DFT results

We ran one-shot HSE06 on r2SCAN+rVV10 orbitals and geometries on a free-standing (101) film of 5 cation layers cut from tetragonal (P42/nmc) HfO2 (indexed on a 3.6 × 3.6 × 5.2 Å cell, with 1 H2O taken up on each face per 45 Å² cell) (remark: not checked against measurements; sensitive to the arrangement of H; the k-mesh can miss a band edge) and found that its average ionization potential of the two surfaces is 7.72 eV, its electron affinity averaged over both surfaces is 1.54 eV and its calculated band gap (counting any surface states) is 6.2 eV.
When a free-standing (110) film of 7 cation layers cut from monoclinic (P21/c) ZrO2 (bare) is calculated with r2SCAN+rVV10 (remark: the same calculation in HSE06 missed its lab check; the k-mesh can miss a band edge), the ionisation energy from the bulk band edge (face with the higher vacuum level) is 6.18 eV and the depth of the bulk valence band maximum below the lower of the two surface vacuum levels is 6.11 eV.
When an unsupported (001) nanosheet comprising 4 cationic layers of m-Hf0.5Zr0.5O2 (P21/c) (hafnium and zirconium occupying alternate planes, 2 H2O added to each face of the 27 Å² cell) is calculated with one-shot HSE06 on r2SCAN+rVV10 orbitals and geometries (remark: not checked against measurements; sensitive to the arrangement of H; the k-mesh can miss a band edge), the ionisation energy on the higher-vacuum-level side is 7.30 eV, the IP (surface with the lower vacuum level) is 7.12 eV, the EA (higher-vacuum-level surface) is 1.63 eV, the lower-vacuum-level-side electron affinity is 1.45 eV and the calculated band gap (counting any surface states) is 5.7 eV.